Computed values

Within HSE06, rhombohedral magnesium lanthanum tin oxide MgLa2SnO6 [R-3, rhombohedral] is found to have a ΔHf of -2.93 eV/atom. kesterite Ag2ZnSiS4 was studied in LDA (remark: doubtful: it includes the strain energy of another functional's geometry), where its ΔHf equals -0.57 eV/atom. rhombohedral S3 Te4 Zn7 [R3m, rhombohedral] was studied in r2SCAN, where its ΔHf equals -0.67 eV/atom. Within rev-vdW-DF2, BiSb2Te3 [P-3m1] is found to have a ΔHf of -0.15 eV/atom. tetragonal ordered Sr0.8Ba0.2O [I4/m, tetragonal] was studied in MACE-MPA-0 (machine-learned potential), where its ΔHf equals -2.79 eV/atom. Within MS-PBEl, orthorhombic CrAg5 intermetallic [Cmmm, orthorhombic] (remark: doubtful: it includes the strain energy of another functional's geometry) is found to have a ΔHf of 0.12 eV/atom. tetragonal In3 P1 Sb2 [P4/mmm, tetragonal] was studied in r2SCAN, where its ΔHf equals 0.20 eV/atom. Within LDA, Ti2Pt6B [Fm-3m] (remark: doubtful: it includes the strain energy of another functional's geometry) is found to have a ΔHf of -0.59 eV/atom.